Computed values

## Na2Fe2OSe2 [I4/mmm], (100) surface, 10.0 Å thick film
PBEsol results
computed band gap: 0.00 eV